We ran DFT (r2SCAN) on monoclinic Cu2AgZn2 [C2/m, #12] and found that its absorption of a small sphere in water (400 to 700 nm) is 24 μm²/μm³ and its absorption of a small sphere in water (700 to 1350 nm) is 0.86 μm²/μm³.